Relaxed structures from a DFT study of Au at the coincidence interface of Ru(0001) with Ti-terminated TiN(111)

They can include metastable forms and reference structures, such as a clean host or a free molecule. Learned potentials proposed many of the starting structures, and made any amorphous part.

A periodic cell (AuN39Ru95Ti52), relaxed in r2SCAN with the first 42 atoms held:
187
Lattice="10.8172 0 0 -5.4086 9.368 0 5.4086 -3.1227 22.3658" pbc="T T T"
N 11.245 -1.65 18.346
N 12.058 1.209 18.323
N 4.123 1.935 18.346
N 9.988 3.342 18.346
N 8.332 -2.351 18.398
N 14.12 -0.964 18.357
N 6.186 -0.238 18.398
N 9.146 0.509 18.357
N 7.038 2.648 18.37
N 2.091 4.081 18.357
N 4.997 4.837 18.37
N 7.913 5.509 18.37
N 0.021 6.216 18.398
Ti 4.906 -1.505 19.528
Ti 7.875 -0.608 19.528
Ti 10.822 0.037 19.503
Ti 2.873 0.724 19.503
Ti 5.772 1.468 19.542
Ti 11.661 2.865 19.503
Ti 6.649 4.332 19.535
Ti 9.567 5.004 19.542
Ti 1.758 5.74 19.528
Ti 4.608 6.523 19.542
Ti 12.869 -2.195 19.551
Ti 8.705 2.208 19.551
Ti 3.782 3.613 19.551
Ru 5.323 3.512 21.736
Ru 8.022 3.593 21.736
Ru 6.603 5.89 21.736
Ru 10.685 -1.152 21.754
Ru 13.416 -1.059 21.762
Ru 3.972 1.2 21.754
Ru 6.758 1.179 21.762
Ru 9.415 1.167 21.762
Ru 12.058 1.209 21.77
Ru 2.526 3.518 21.762
Ru 10.7 3.578 21.754
Ru 3.865 5.813 21.762
Ru 9.325 6.002 21.762
Ru 8.022 -1.197 21.864
Ru 5.342 -1.083 21.864
Ru 1.175 5.907 21.864
Ru 5.283 0.409 1.529
Ru 7.98 0.44 1.53
Ru 3.956 2.765 1.548
Ru 6.643 2.768 1.518
Ru -0.077 5.11 1.53
Ru 2.616 5.134 1.531
Ru 5.302 5.127 1.52
Ru 8.015 5.108 1.519
Ru -1.453 7.431 1.529
Ru 1.245 7.457 1.504
Ru 3.94 7.486 1.532
Ru 6.642 7.456 1.549
Ru 2.594 0.403 1.582
Ru 10.687 0.45 1.582
Ru 1.271 2.786 1.583
Ru 9.362 2.785 1.558
Ru 6.653 -0.354 3.644
Ru 5.31 1.986 3.642
Ru 8.002 1.998 3.64
Ru -1.45 4.35 3.642
Ru 3.959 4.341 3.643
Ru 6.654 4.337 3.643
Ru -2.81 6.673 3.641
Ru -0.095 6.679 3.643
Ru 2.599 6.686 3.646
Ru 5.293 6.679 3.646
Ru 1.239 -0.357 3.67
Ru 3.96 -0.368 3.65
Ru 9.34 -0.345 3.654
Ru -0.105 2.008 3.667
Ru 2.614 1.993 3.666
Ru 1.264 4.356 3.659
Ru 2.609 0.427 5.788
Ru 5.316 0.433 5.814
Ru 8.005 0.446 5.812
Ru 10.706 0.443 5.784
Ru 1.264 2.79 5.786
Ru 3.979 2.776 5.807
Ru 6.665 2.786 5.81
Ru 9.36 2.8 5.8
Ru -0.096 5.132 5.81
Ru 2.61 5.119 5.822
Ru 5.315 5.111 5.818
Ru 8.002 5.125 5.808
Ru 6.649 7.445 5.807
Ru -1.457 7.453 5.811
Ru 1.254 7.465 5.819
Ru 3.951 7.465 5.821
Ru 3.958 -0.356 7.903
Ru 12.049 -0.353 7.865
Ru 6.676 -0.335 7.936
Ru 9.359 -0.323 7.919
Ru 2.631 1.985 7.87
Ru 5.338 1.991 7.922
Ru 8.03 2.018 7.896
Ru 10.741 2.033 7.853
Ru 1.258 4.342 7.937
Ru 3.97 4.317 7.927
Ru 9.366 4.388 7.895
Ru -0.104 6.693 7.934
Ru 2.611 6.677 7.937
Ru 5.294 6.667 7.928
Ru 7.988 6.686 7.925
Ru 6.669 4.339 7.965
Ru 2.571 0.396 9.948
Ru 10.742 0.481 9.957
Ru 1.392 2.765 10.005
Ru 1.27 7.467 10.049
Ru 5.307 0.372 10.062
Ru 8.023 0.449 10.107
Ru 3.998 2.661 10.056
Ru 6.669 2.774 10.096
Ru 2.62 5.115 10.069
Ru 5.292 5.088 10.09
Ru -0.001 5.234 10.097
Ru 7.96 5.207 10.117
Ru -1.474 7.476 10.071
Ru 3.905 7.521 10.063
Ru 6.558 7.499 10.059
Au 9.464 2.884 10.151
Ti 5.014 -1.437 12.325
Ti 7.877 -0.753 12.328
Ti 10.81 -0.103 12.296
Ti 2.972 0.792 12.299
Ti 5.822 1.483 12.289
Ti 0.739 2.905 12.328
Ti 3.723 3.655 12.284
Ti 6.647 4.326 12.3
Ti 9.514 5.067 12.289
Ti 1.628 5.79 12.333
Ti 4.587 6.449 12.283
Ti 7.518 7.19 12.294
Ti 8.645 2.099 12.391
N 12.508 -0.473 13.429
N 10.364 1.636 13.44
N 2.456 2.44 13.441
N 9.552 -1.224 13.483
N 4.577 0.252 13.475
N 7.447 0.933 13.511
N 5.374 3.15 13.467
N 8.294 3.823 13.469
N 0.386 4.574 13.483
N 3.304 5.311 13.488
N 6.253 6.009 13.464
N -1.648 6.726 13.489
N 1.235 7.447 13.514
Ti 12.04 1.199 14.632
Ti 11.234 -1.682 14.672
Ti 3.323 -0.957 14.665
Ti 6.219 -0.236 14.684
Ti 9.141 0.471 14.682
Ti 4.136 1.937 14.671
Ti 7.034 2.643 14.697
Ti 9.963 3.358 14.675
Ti 2.064 4.091 14.669
Ti 4.975 4.827 14.676
Ti 7.906 5.511 14.676
Ti -0.003 6.238 14.684
Ti 2.9 6.974 14.684
N 12.898 -2.161 15.91
N 4.98 -1.441 15.936
N 7.888 -0.719 15.941
N 10.812 0 15.903
N 2.899 0.728 15.897
N 5.796 1.448 15.927
N 8.715 2.159 15.919
N 11.635 2.883 15.9
N 3.73 3.62 15.912
N 6.644 4.332 15.922
N 9.56 5.038 15.925
N 1.656 5.771 15.938
N 4.575 6.498 15.924
Ti 6.646 -1.915 17.199
Ti 9.562 -1.191 17.168
Ti 12.483 -0.47 17.152
Ti 4.562 0.245 17.17
Ti 7.467 0.967 17.169
Ti 10.39 1.678 17.155
Ti 2.48 2.416 17.153
Ti 5.383 3.137 17.158
Ti 8.314 3.831 17.162
Ti 0.411 4.568 17.17
Ti 3.327 5.3 17.164
Ti 6.247 6.021 17.157
Ti 9.146 6.722 17.163

A periodic cell (AuN39Ru95Ti52), relaxed in r2SCAN with the first 42 atoms held:
187
Lattice="10.8172 0 0 -5.4086 9.368 0 5.4086 -3.1227 22.3658" pbc="T T T"
N 11.245 -1.65 18.346
N 12.058 1.209 18.323
N 4.123 1.935 18.346
N 9.988 3.342 18.346
N 8.332 -2.351 18.398
N 14.12 -0.964 18.357
N 6.186 -0.238 18.398
N 9.146 0.509 18.357
N 7.038 2.648 18.37
N 2.091 4.081 18.357
N 4.997 4.837 18.37
N 7.913 5.509 18.37
N 0.021 6.216 18.398
Ti 4.906 -1.505 19.528
Ti 7.875 -0.608 19.528
Ti 10.822 0.037 19.503
Ti 2.873 0.724 19.503
Ti 5.772 1.468 19.542
Ti 11.661 2.865 19.503
Ti 6.649 4.332 19.535
Ti 9.567 5.004 19.542
Ti 1.758 5.74 19.528
Ti 4.608 6.523 19.542
Ti 12.869 -2.195 19.551
Ti 8.705 2.208 19.551
Ti 3.782 3.613 19.551
Ru 5.323 3.512 21.736
Ru 8.022 3.593 21.736
Ru 6.603 5.89 21.736
Ru 10.685 -1.152 21.754
Ru 13.416 -1.059 21.762
Ru 3.972 1.2 21.754
Ru 6.758 1.179 21.762
Ru 9.415 1.167 21.762
Ru 12.058 1.209 21.77
Ru 2.526 3.518 21.762
Ru 10.7 3.578 21.754
Ru 3.865 5.813 21.762
Ru 9.325 6.002 21.762
Ru 8.022 -1.197 21.864
Ru 5.342 -1.083 21.864
Ru 1.175 5.907 21.864
Ru 5.277 0.407 1.53
Ru 7.974 0.436 1.528
Ru 3.95 2.763 1.548
Ru 6.638 2.766 1.52
Ru 9.355 2.781 1.546
Ru -0.084 5.107 1.53
Ru 2.611 5.131 1.529
Ru 5.297 5.126 1.52
Ru 8.008 5.105 1.52
Ru -1.459 7.428 1.528
Ru 1.238 7.455 1.501
Ru 3.934 7.483 1.529
Ru 6.636 7.454 1.546
Ru 2.587 0.401 1.581
Ru 10.683 0.445 1.593
Ru 1.264 2.782 1.582
Ru 3.949 -0.372 3.65
Ru 6.639 -0.357 3.644
Ru 9.326 -0.349 3.647
Ru 5.3 1.98 3.643
Ru 7.989 1.994 3.648
Ru -1.463 4.343 3.642
Ru 3.949 4.336 3.643
Ru 6.644 4.331 3.642
Ru -2.821 6.665 3.641
Ru -0.107 6.672 3.642
Ru 2.586 6.68 3.641
Ru 5.282 6.673 3.649
Ru 1.229 -0.362 3.668
Ru -0.119 2.006 3.668
Ru 2.604 1.987 3.671
Ru 1.251 4.35 3.65
Ru 2.593 0.419 5.782
Ru 5.296 0.427 5.815
Ru 7.986 0.439 5.808
Ru 10.685 0.438 5.787
Ru 1.245 2.784 5.782
Ru 3.956 2.766 5.811
Ru 6.652 2.775 5.819
Ru 9.337 2.795 5.799
Ru -0.118 5.121 5.816
Ru 2.597 5.116 5.814
Ru 5.294 5.111 5.818
Ru 7.988 5.117 5.814
Ru -1.476 7.446 5.813
Ru 6.633 7.438 5.8
Ru 1.233 7.456 5.816
Ru 3.93 7.451 5.805
Ru 12.035 -0.367 7.838
Ru 3.934 -0.363 7.9
Ru 9.325 -0.354 7.873
Ru 6.648 -0.349 7.933
Ru 2.601 1.969 7.886
Ru 5.315 1.986 7.927
Ru 8.021 2.009 7.941
Ru 10.698 2.043 7.854
Ru 1.245 4.335 7.904
Ru 3.948 4.305 7.924
Ru 9.338 4.359 7.924
Ru -0.129 6.681 7.934
Ru 2.584 6.664 7.931
Ru 5.268 6.664 7.937
Ru 7.965 6.681 7.926
Ru 6.643 4.332 7.953
Ru 2.579 0.369 9.967
Au 10.67 0.508 10.044
Ru 1.318 2.811 9.984
Ru 5.279 0.356 10.053
Ru 7.945 0.432 10.086
Ru 3.963 2.664 10.067
Ru 6.693 2.777 10.096
Ru 9.401 2.902 10.089
Ru -0.048 5.148 10.072
Ru 2.593 5.091 10.054
Ru 5.269 5.069 10.087
Ru 7.962 5.16 10.083
Ru -1.498 7.464 10.068
Ru 1.23 7.459 10.058
Ru 3.854 7.463 10.078
Ru 6.56 7.458 10.071
Ti 5.019 -1.431 12.327
Ti 7.891 -0.743 12.333
Ti 2.992 0.799 12.299
Ti 5.847 1.486 12.283
Ti 8.687 2.149 12.294
Ti 0.729 2.933 12.316
Ti 3.733 3.659 12.29
Ti 6.65 4.331 12.298
Ti 9.518 5.052 12.283
Ti 1.642 5.802 12.323
Ti 4.596 6.456 12.282
Ti 7.529 7.194 12.29
Ti 10.841 -0.102 12.42
N 10.379 1.649 13.443
N 2.465 2.446 13.44
N 9.566 -1.218 13.495
N 12.525 -0.47 13.456
N 4.59 0.257 13.476
N 7.464 0.945 13.497
N 5.388 3.152 13.462
N 8.302 3.826 13.466
N 0.391 4.585 13.48
N 3.313 5.32 13.486
N 6.264 6.011 13.467
N -1.638 6.728 13.488
N 1.243 7.453 13.511
Ti 11.242 -1.688 14.695
Ti 3.325 -0.952 14.665
Ti 6.223 -0.237 14.683
Ti 9.14 0.488 14.681
Ti 12.066 1.215 14.654
Ti 4.153 1.941 14.67
Ti 7.047 2.639 14.678
Ti 9.972 3.356 14.674
Ti 2.073 4.099 14.668
Ti 4.986 4.827 14.677
Ti 7.917 5.522 14.677
Ti 0.002 6.244 14.682
Ti 2.914 6.987 14.683
N 12.907 -2.161 15.917
N 4.987 -1.438 15.936
N 7.892 -0.713 15.939
N 10.816 0.006 15.908
N 2.909 0.732 15.902
N 5.807 1.452 15.924
N 8.72 2.164 15.915
N 11.641 2.891 15.902
N 3.736 3.622 15.911
N 6.65 4.331 15.917
N 9.566 5.041 15.924
N 1.661 5.776 15.936
N 4.578 6.496 15.929
Ti 6.65 -1.915 17.201
Ti 9.563 -1.188 17.172
Ti 12.486 -0.47 17.157
Ti 4.564 0.247 17.168
Ti 7.469 0.969 17.163
Ti 10.392 1.679 17.157
Ti 2.483 2.419 17.153
Ti 5.385 3.139 17.159
Ti 8.315 3.832 17.157
Ti 0.411 4.567 17.169
Ti 3.329 5.301 17.162
Ti 6.25 6.021 17.158
Ti 9.151 6.723 17.164

A periodic cell (AuN39Ru95Ti52), relaxed in r2SCAN with the first 42 atoms held:
187
Lattice="10.8172 0 0 -5.4086 9.368 0 5.4086 -3.1227 22.3658" pbc="T T T"
N 11.245 -1.65 18.346
N 12.058 1.209 18.323
N 4.123 1.935 18.346
N 9.988 3.342 18.346
N 8.332 -2.351 18.398
N 14.12 -0.964 18.357
N 6.186 -0.238 18.398
N 9.146 0.509 18.357
N 7.038 2.648 18.37
N 2.091 4.081 18.357
N 4.997 4.837 18.37
N 7.913 5.509 18.37
N 0.021 6.216 18.398
Ti 4.906 -1.505 19.528
Ti 7.875 -0.608 19.528
Ti 10.822 0.037 19.503
Ti 2.873 0.724 19.503
Ti 5.772 1.468 19.542
Ti 11.661 2.865 19.503
Ti 6.649 4.332 19.535
Ti 9.567 5.004 19.542
Ti 1.758 5.74 19.528
Ti 4.608 6.523 19.542
Ti 12.869 -2.195 19.551
Ti 8.705 2.208 19.551
Ti 3.782 3.613 19.551
Ru 5.323 3.512 21.736
Ru 8.022 3.593 21.736
Ru 6.603 5.89 21.736
Ru 10.685 -1.152 21.754
Ru 13.416 -1.059 21.762
Ru 3.972 1.2 21.754
Ru 6.758 1.179 21.762
Ru 9.415 1.167 21.762
Ru 12.058 1.209 21.77
Ru 2.526 3.518 21.762
Ru 10.7 3.578 21.754
Ru 3.865 5.813 21.762
Ru 9.325 6.002 21.762
Ru 8.022 -1.197 21.864
Ru 5.342 -1.083 21.864
Ru 1.175 5.907 21.864
Ru 5.271 0.408 1.529
Ru 7.967 0.438 1.528
Ru 3.944 2.765 1.546
Ru 6.632 2.767 1.521
Ru 9.35 2.784 1.547
Ru -0.09 5.11 1.533
Ru 2.603 5.134 1.532
Ru 5.29 5.126 1.519
Ru 8.003 5.107 1.52
Ru -1.465 7.429 1.537
Ru 1.232 7.455 1.505
Ru 3.927 7.484 1.538
Ru 2.58 0.401 1.585
Ru 10.676 0.445 1.586
Ru 1.258 2.784 1.588
Ru 6.629 7.455 1.552
Ru 3.945 -0.371 3.647
Ru 6.628 -0.355 3.645
Ru 9.307 -0.347 3.65
Ru 5.289 1.981 3.645
Ru 7.978 1.996 3.644
Ru -1.474 4.344 3.643
Ru 3.938 4.338 3.644
Ru 6.633 4.332 3.644
Ru -2.826 6.663 3.64
Ru 2.578 6.686 3.648
Ru 5.267 6.67 3.642
Ru 1.214 -0.357 3.679
Ru -0.133 2.013 3.663
Ru 2.595 1.995 3.666
Ru 1.24 4.348 3.657
Ru -0.12 6.678 3.651
Ru 2.6 0.437 5.742
Ru 10.641 0.453 5.739
Ru 5.279 0.426 5.821
Ru 7.969 0.439 5.82
Ru 1.226 2.781 5.793
Ru 3.944 2.775 5.808
Ru 6.631 2.781 5.821
Ru 9.324 2.798 5.806
Ru -0.137 5.125 5.814
Ru 2.584 5.118 5.813
Ru 5.274 5.11 5.816
Ru 7.973 5.118 5.813
Ru 6.616 7.416 5.754
Ru -1.494 7.454 5.825
Ru 1.219 7.46 5.821
Ru 3.918 7.459 5.827
Ru 3.93 -0.353 7.933
Au 11.979 -0.362 7.898
Ru 6.618 -0.341 7.947
Ru 9.281 -0.335 7.942
Ru 2.6 1.998 7.883
Ru 5.291 1.987 7.936
Ru 7.989 2.018 7.933
Ru 10.656 2.045 7.888
Ru 1.224 4.345 7.903
Ru 3.929 4.309 7.933
Ru 9.314 4.364 7.927
Ru 5.242 6.627 7.949
Ru -0.148 6.685 7.939
Ru 2.559 6.665 7.943
Ru 7.956 6.654 7.938
Ru 6.62 4.336 7.963
Ru 1.257 2.782 9.942
Ru 2.51 0.4 10.043
Ru 5.247 0.36 10.081
Ru 7.952 0.448 10.072
Ru 10.594 0.541 10.059
Ru 3.93 2.668 10.073
Ru 6.658 2.781 10.105
Ru 9.397 2.873 10.074
Ru 2.558 5.084 10.08
Ru 5.24 5.07 10.102
Ru -0.075 5.151 10.07
Ru 7.941 5.158 10.103
Ru -1.513 7.458 10.072
Ru 1.204 7.463 10.068
Ru 3.831 7.49 10.072
Ru 6.498 7.471 10.151
Ti 5.025 -1.435 12.333
Ti 7.908 -0.751 12.334
Ti 10.862 -0.099 12.322
Ti 3.01 0.792 12.312
Ti 5.856 1.485 12.288
Ti 8.716 2.123 12.29
Ti 0.748 2.915 12.302
Ti 3.752 3.66 12.298
Ti 6.666 4.325 12.304
Ti 9.524 5.048 12.286
Ti 1.649 5.798 12.329
Ti 4.612 6.456 12.287
Ti 7.53 7.196 12.292
N 10.395 1.645 13.449
N 2.477 2.445 13.438
N 9.578 -1.216 13.482
N 12.541 -0.469 13.459
N 4.606 0.252 13.489
N 7.479 0.939 13.49
N 5.399 3.149 13.469
N 8.313 3.818 13.465
N 0.4 4.577 13.474
N 3.322 5.32 13.489
N 6.271 6.01 13.47
N -1.631 6.723 13.493
N 1.253 7.454 13.512
Ti 12.072 1.21 14.643
Ti 11.247 -1.681 14.682
Ti 3.341 -0.958 14.673
Ti 6.237 -0.239 14.685
Ti 9.156 0.482 14.671
Ti 4.163 1.94 14.677
Ti 7.061 2.636 14.677
Ti 9.979 3.361 14.671
Ti 2.079 4.096 14.665
Ti 4.993 4.826 14.682
Ti 7.925 5.521 14.681
Ti 0.014 6.242 14.683
Ti 2.917 6.982 14.685
N 12.909 -2.162 15.915
N 4.995 -1.44 15.938
N 7.902 -0.713 15.938
N 10.822 0.005 15.903
N 2.913 0.73 15.902
N 5.814 1.451 15.926
N 8.728 2.161 15.912
N 11.646 2.887 15.899
N 3.741 3.62 15.913
N 6.656 4.329 15.918
N 9.572 5.038 15.923
N 1.667 5.774 15.937
N 4.585 6.498 15.927
Ti 6.652 -1.915 17.2
Ti 9.566 -1.189 17.17
Ti 12.488 -0.471 17.152
Ti 4.567 0.247 17.169
Ti 7.473 0.97 17.163
Ti 10.394 1.677 17.152
Ti 2.485 2.418 17.154
Ti 5.389 3.139 17.159
Ti 8.317 3.831 17.158
Ti 0.415 4.566 17.168
Ti 3.332 5.301 17.162
Ti 6.253 6.022 17.159
Ti 9.154 6.72 17.163

A slab (AuN39Ru96Ti52, net moment 7.4 μB), relaxed in r2SCAN with the first 42 atoms held:
188
Lattice="10.8172 0 0 -5.4086 9.368 0 0 0 33.02" pbc="T T F"
N 9.146 0.509 12.517
N 1.241 1.209 12.483
N 4.123 1.935 12.506
N 7.038 2.648 12.53
N -0.829 3.342 12.506
N 2.091 4.081 12.517
N 4.997 4.837 12.53
N -2.904 5.509 12.53
N 5.836 7.718 12.506
N -2.106 8.404 12.517
N 0.021 6.216 12.559
N 2.923 7.017 12.559
N 0.777 9.129 12.559
Ti 0.005 0.037 13.664
Ti 2.873 0.724 13.664
Ti 5.772 1.468 13.702
Ti 8.705 2.208 13.712
Ti 0.844 2.865 13.664
Ti 3.782 3.613 13.712
Ti 6.649 4.331 13.696
Ti -1.25 5.003 13.702
Ti 1.758 5.74 13.688
Ti 4.608 6.523 13.702
Ti -3.357 7.173 13.712
Ti -0.503 7.863 13.688
Ti 2.466 8.76 13.688
Ru 1.241 1.209 15.93
Ru 3.972 1.2 15.915
Ru 6.758 1.179 15.923
Ru 9.415 1.167 15.922
Ru 2.525 3.518 15.922
Ru 5.323 3.512 15.897
Ru -0.117 3.578 15.915
Ru 8.022 3.593 15.897
Ru 3.865 5.813 15.923
Ru 6.602 5.89 15.897
Ru -1.492 6.002 15.923
Ru 5.276 8.216 15.915
Ru -2.811 8.309 15.922
Ru 1.175 5.907 16.024
Ru 2.613 8.171 16.024
Ru -0.067 8.285 16.024
Au 5.82 7.688 4.512
Ti -0.015 0.031 6.509
Ti 2.91 0.731 6.5
Ti 5.819 1.448 6.499
Ti 8.725 2.166 6.502
Ti 0.824 2.891 6.503
Ti 3.741 3.612 6.502
Ti 6.65 4.329 6.496
Ti -1.258 5.052 6.503
Ti 1.656 5.777 6.507
Ti 4.55 6.473 6.509
Ti -3.308 7.206 6.508
Ti -0.423 7.938 6.507
Ti 2.484 8.654 6.503
N 4.569 0.249 7.622
N 7.477 0.966 7.623
N -0.429 1.702 7.625
N 2.492 2.412 7.617
N 5.402 3.131 7.618
N 8.312 3.847 7.619
N 0.41 4.572 7.623
N 3.313 5.286 7.63
N 6.236 6.013 7.607
N -1.655 6.727 7.63
N 1.239 7.455 7.626
N 4.152 8.175 7.61
N -3.75 8.894 7.606
Ti 9.141 0.491 8.83
Ti 1.241 1.208 8.823
Ti 4.155 1.928 8.829
Ti 7.062 2.648 8.828
Ti -0.838 3.369 8.829
Ti 2.08 4.095 8.828
Ti 4.988 4.815 8.83
Ti -2.917 5.53 8.831
Ti -0.006 6.253 8.836
Ti 2.905 6.978 8.839
Ti 5.816 7.695 8.823
Ti -2.088 8.41 8.83
Ti 0.822 9.133 8.836
N 10.809 0.006 10.068
N 2.907 0.728 10.068
N 5.812 1.45 10.081
N 8.721 2.167 10.075
N 0.824 2.892 10.07
N 3.738 3.618 10.075
N 6.649 4.332 10.077
N -1.253 5.046 10.082
N 1.659 5.776 10.09
N 4.573 6.498 10.08
N -3.329 7.209 10.074
N -0.42 7.93 10.089
N 2.484 8.655 10.089
Ti 4.562 0.242 11.334
Ti 7.468 0.969 11.332
Ti -0.429 1.681 11.323
Ti 2.484 2.417 11.322
Ti 5.388 3.138 11.324
Ti 8.313 3.836 11.323
Ti 0.417 4.57 11.335
Ti 3.329 5.303 11.333
Ti 6.246 6.023 11.323
Ti -1.665 6.72 11.333
Ti 4.152 8.182 11.333
Ti -3.743 8.894 11.321
Ti 1.242 7.454 11.36
Ru -0.113 2.002 18.044
Ru 2.601 1.983 18.045
Ru 6.647 4.332 18.031
Ru -4.181 9.01 18.045
Ru 5.324 1.983 18.055
Ru 8.02 2.008 18.055
Ru 1.228 4.332 18.074
Ru 3.948 4.305 18.056
Ru -1.475 4.36 18.056
Ru 2.587 6.647 18.111
Ru -2.844 6.682 18.056
Ru -0.136 6.691 18.111
Ru 5.275 6.652 18.056
Ru -1.461 9.025 18.073
Ru 1.264 9.026 18.11
Ru 3.949 9.007 18.073
Ru 1.239 1.209 20.157
Ru 3.947 1.216 20.169
Ru 6.659 1.222 20.175
Ru 9.357 1.213 20.168
Ru 2.592 3.543 20.168
Ru 5.301 3.547 20.166
Ru -0.122 3.551 20.169
Ru 7.999 3.557 20.166
Ru -1.484 5.896 20.176
Ru 1.231 5.887 20.196
Ru 3.949 5.875 20.176
Ru 6.641 5.889 20.166
Ru -2.825 8.238 20.168
Ru -0.115 8.245 20.196
Ru 2.6 8.231 20.196
Ru 5.299 8.227 20.169
Ru -0.113 1.991 22.329
Ru 2.588 1.988 22.329
Ru 5.294 1.99 22.332
Ru 8.002 1.992 22.333
Ru -1.468 4.334 22.333
Ru 1.236 4.329 22.33
Ru 3.94 4.328 22.333
Ru 6.645 4.332 22.321
Ru -2.824 6.677 22.333
Ru -0.118 6.674 22.333
Ru 2.59 6.672 22.333
Ru 5.292 6.674 22.333
Ru -4.174 9.019 22.329
Ru -1.471 9.019 22.33
Ru 1.238 9.019 22.333
Ru 3.945 9.018 22.33
Ru 1.236 1.209 24.47
Ru 3.94 1.21 24.47
Ru 6.645 1.211 24.467
Ru 9.35 1.209 24.469
Ru -0.116 3.55 24.47
Ru 2.588 3.551 24.469
Ru 5.294 3.552 24.467
Ru 7.996 3.552 24.467
Ru -1.47 5.893 24.467
Ru 1.236 5.892 24.472
Ru 3.942 5.892 24.467
Ru 6.645 5.892 24.467
Ru -2.82 8.237 24.469
Ru -0.117 8.236 24.472
Ru 2.589 8.235 24.472
Ru 5.294 8.236 24.47
Ru -0.117 1.99 26.514
Ru 2.59 1.992 26.514
Ru 5.294 1.993 26.515
Ru 7.998 1.991 26.515
Ru -1.47 4.331 26.515
Ru 1.236 4.333 26.513
Ru 3.943 4.332 26.515
Ru 6.646 4.333 26.514
Ru -2.82 6.673 26.515
Ru -0.116 6.676 26.513
Ru 2.588 6.672 26.513
Ru 5.296 6.672 26.515
Ru -4.17 9.015 26.514
Ru -1.467 9.017 26.513
Ru 1.24 9.016 26.513
Ru 3.942 9.016 26.513
